Computed values

reaction Ru(cod)(CO)3(g) + 2 H2(g) → Ru(s) + 4 C2H4(g) + 3 CO(g), cod: 1,5-cyclooctadiene
functional: CCSD(T) with measured sublimation enthalpies
reaction enthalpy at 298 K: 2.61 eV

β-gallia (C2/m), N in an interstitial position, total magnetic moment 1 μB for q = 0 and 0 μB for q = -1, metastable configuration at q = 0
functional: DD-r2SCAN
transition level above valence band (0/-1): 3.31 eV
transition level below conduction band (0/-1): 2.24 eV

amorphous Si₃N₄ with 4.3 NH₂ and 4.3 NH per 100 Å² of surface, reaction N-H* + MoO2Cl2 → N-MoO2Cl* + HCl at a full inhibitor layer of trichloro(propyl)silane (bound by Si(nPr)Cl3 + H* → SiC3H7Cl2* + HCl; 2.6 per nm²), 1.16 nm² surface unit cell
functional: rev-vdW-DF2//r2SCAN+rVV10
remark: not checked against measurements; from a constrained structure, not a true saddle; its edge-sharing tetrahedra may be unusually reactive; one patch of a glass that a learned potential made; the products lie above the transition state; the slab has a lower form
transition-state energy (relative to the separated reactants): 0.51 eV

fluorine interstitial (F_i) in a-In-Ga-Zn-O with In:Ga:Zn = 3:2:1, site of a twofold-coordinated fluoride anion at charge -1, F–In and F–Zn distances of 2.07 and 2.11 Å respectively, Fermi energy at the conduction band edge, with respect to ½F₂
functional: HSE06 (relaxed in HSE06)
remark: a learned potential made the glass; not checked against measurements; one site in one model
formation energy (charge -1): -3.03 eV

hydroxylated monoclinic HfO2(-111), with 2.3 terminal OH and 2.3 bridging OH per nm², N atom (in C6H18HfN3; bonded to 2 C and Hf, and to Hf of the surface; one of 2 alike) of reacted Hf(NMe2)4 (split into C6H18HfN3 (on Hf and O) and C2H7N (with H from the slab, with no bond to the surface)), coverage 0.76 per nm²
functional: r2SCAN on r2SCAN+rVV10 geometries
remark: other products may be lower
Bader charge of N (ground state): -1.31 e
Bader charge of N (with the core hole, counting its charge): -1.21 e
adsorbate's gain of Bader electrons with the core hole (which overstates the charge transfer): 0.22
range of the initial-state N 1s shifts over the like atoms (highest less lowest): 0.16 eV

amorphous Al2O3 with 7.2 OH per nm², reaction O-H* + AlMe2(OiPr) → O-AlMe2* + iPrOH (AlMe2(OiPr) = isopropoxodimethylaluminium) at a full inhibitor layer of aniline (bound by aniline + OH* → C6H6N* + H2O; 4.5 per nm²), less one molecule per cell,, 1.11 nm² cell, gas at 10 Pa
functional: transition-state theory on HSE06-D3(BJ)//r2SCAN+rVV10
remark: not checked against measurements; an unconfirmed saddle; one patch of a glass that a learned potential made; the slab has a lower form; with estimated vibrations
log10 of the net rate per site in s⁻¹, ignoring competing reactions (150 °C): -4.3
log10 of the net rate per site in s⁻¹, ignoring competing reactions (250 °C): -4.6
log10 of the net rate per site in s⁻¹, ignoring competing reactions (350 °C): -4.8

β-zirconium monosilicide
functional: DFT (r2SCAN)
remark: not checked against measurements
Fermi surface area summed over both spins: 13.1 Å⁻²
mean Fermi velocity: 6.40 ×10⁵ m/s
density of states at the Fermi level: 0.242 states/(eV atom)

amorphous In-Ga mixed oxide with a molar In-to-Ga ratio of 1:2, Ga atom (bonded to 5 O; 3.75 Å from the defect) at an O vacancy (charge +2; the missing O was bonded to 1 In and 2 Ga; nearest metals Ga at 1.7 Å, Ga at 1.9 Å, In at 2.2 Å, In at 3.2 Å and Ga at 3.5 Å)
functional: HSE06 on r2SCAN geometries
remark: such values missed their lab check; a learned potential made the glass
quadrupole coupling C_Q of ⁷¹Ga: 15.6 MHz

pristine TiN(100) against an amorphous SiO₂ surface carrying 4.1 OH groups per nm², initial uptake of bis(cyclopentadienyl)dihydridomolybdenum after the inhibitor aniline (100 Pa; a layer with a one-molecule gap in each cell wherever it stays), at 10 Pa precursor
functional: transition-state theory on r2SCAN+rVV10 (no better than guessing on published processes)
remark: this method missed its lab check on sticking probabilities; first steps on ideal surfaces, not a film's selectivity; one patch of a glass that a learned potential made; the limits are for a further step that takes 1 s or no time; the slab has a lower form; this approach missed its lab check on selectivity; uptake on SiO2 may be too high; uptake on TiN(100) is rough
lower limit of log10 of the uptake rate on TiN(100) over that on SiO2 (150 °C): -42.7
lower limit of log10 of the uptake rate on TiN(100) over that on SiO2 (250 °C): -30.8
upper limit of log10 of the uptake rate on TiN(100) over that on SiO2 (150 °C): -35.2
upper limit of log10 of the uptake rate on TiN(100) over that on SiO2 (250 °C): -28.6

reaction COH* → OH* + C* on Ni/Si-terminated NiSi(010) (axes b < a < c)
functional: harmonic transition-state theory on optB88-vdW//rev-vdW-DF2
remark: the same calculation in rev-vdW-DF2 missed its lab check on barriers
log10 of the forward rate constant in s⁻¹ (200 °C): 7.8
log10 of the forward rate constant in s⁻¹ (300 °C): 8.6
log10 of the forward rate constant in s⁻¹ (400 °C): 9.2
log10 of the backward rate constant in s⁻¹ (300 °C, per site at unit coverages): -2.6

hexagonal La2O3 (P-3m1), C on O's site, on the 1a site with 6 La + 6 O neighbours at a mean 2.94 Å, with the pure elements as reservoirs
functional: r2SCAN with HSE06 band edges
remark: not checked against measurements
formation energy with Fermi level in mid gap: 7.94 eV
most stable charge with Fermi level in mid gap: 2 e

gaseous TiEt, name: ethyltitanium
functional: PBE0-D3(BJ)//ωB97X-D3(BJ)
remark: the doublet is spin-contaminated, so the true gap may differ much
electronic energy of the doublet relative to the quartet: 0.44 eV

gas-phase reaction Sn(iPr)(NMe2)3 + H2O → Sn(NMe2)3(OH) + C3H8
functional: ωB97M(2)//PBE0-D3(BJ)
remark: not checked against measurements
reaction enthalpy at 298 K: -47.7 kJ/mol

rhombohedral molybdenum(IV) sulfide, As-for-Mo substitution
functional: DD-RSH-CAM
distance from the As atom to its nearest neighbour, S (charge 0): 2.41 Å
displacement of the As atom from the lattice site (charge 0): 0.04 Å
distance from the As atom to its nearest neighbour, S (charge -1): 2.41 Å
displacement of the As atom from the lattice site (charge -1): 0.04 Å

unpassivated, adsorbate-free Si(001) surface, 2×1, reaction PH3(g) → PH2* + H* (dissociative adsorption; PH2 goes to the Si atom and H to the As atom) at the two atoms of one dimer (bare Si and bare As), surface cell area 2.36 nm²
functional: transition-state theory on HSE06-D3(BJ)//r2SCAN+rVV10
remark: r2SCAN+rVV10 missed its lab check on barriers; a higher saddle may lie on the way; its electronic state is in doubt
log10 of the rate of crossing the barrier in s⁻¹ (from the gas at 1 Torr, per free site, 400 °C): 2.0
log10 of the rate of crossing the barrier in s⁻¹ (from the gas at 1 Torr, per free site, 600 °C): 2.2
log10 of the rate of crossing the barrier in s⁻¹ (from the gas at 1 Torr, per free site, 800 °C): 2.3
log10 of the rate of crossing the barrier in s⁻¹ (from the gas at 1 Torr, per free site, 1000 °C): 2.4

Si-C bond breaking in the Si(OH)₃-CH₂CH₂SiH₃ model cluster for SiC or SiCO (etchant: HF, solvent: water), 3 additional explicit waters, etchant concentration 1 mol/L, associative mechanism, alternative to the lowest-energy path located
functional: ωB97M-V/SMD//B3LYP-D4
remark: this method missed its lab check
Gibbs energy barrier at 25 °C (largest rise from the reactants or any minimum reached first): 169.1 kJ/mol